When SiH2Cl2 (Fdd2, #43) is calculated with r²SCAN+rVV10 shifted to the HSE06 gap, the photon energy hν at the 1 per micron onset of direct absorption is 7.34 eV, the calculated onset energy in excess of the band gap Eg is 0.75 eV, the photon energy hν at the 10 per micron onset of direct absorption is 7.60 eV, the 589 nm absorption coefficient due to k-conserving transitions is 0.00 per μm and the ideal solar cell efficiency for a 0.5 μm thick absorber with direct absorption only is 0.0 %.
When Rb2CeCoO4 (I-4, #82) is calculated with r²SCAN+U shifted to the HSE06 gap, the ordinary refractive index at 589 nm is 1.99 and the RI at 589 nm (along c) is 1.94.
When VRh6Pt5 (Cmmm, #65) is calculated with r2SCAN meta-GGA, the ΔEf is -0.22 eV/atom.
We ran r²SCAN+rVV10 on KLiTe2 (Pnma, #62) and found that its ΔEf is -0.94 eV/atom.
We ran r²SCAN+rVV10 on Y2SnBi (Cmcm, #63) and found that its ΔEf is -0.99 eV/atom.
When Rb3Gd(BO3)2 (P-3m1, #164) is calculated with r²SCAN with spin–orbit coupling, the spin magnetization is 0.42 T.
When La2NiGaSi2 (Imm2, #44) is calculated with r2SCAN meta-GGA, the EFG tensor eigenvalue Vzz for Ni is 7.78 ×10²¹ V/m², the EFG asymmetry parameter η at the Ni site is 0.25, the magnitude of e²qQ/h at the Ni site is 30.5 MHz, the Ni NQR frequency ν_NQR (highest line) is 15.4 MHz, the EFG tensor eigenvalue Vzz for Ga is 2.03 ×10²¹ V/m² and the EFG asymmetry parameter η at the Ga site is 0.46.
When Y4Fe4Co12B3C (P-6m2) is calculated with r2SCAN meta-GGA, the N_4d(EF) of Y in states/(eV·Y atom) is 0.34, the N_3d(EF) of Fe in states/(eV·Fe atom) is 0.44, the N_3d(EF) of Co in states/(eV·Co atom) is 1.17, the N_2p(EF) of B in states/(eV·B atom) is 0.18 and the N_2p(EF) of C in states/(eV·C atom) is 0.20.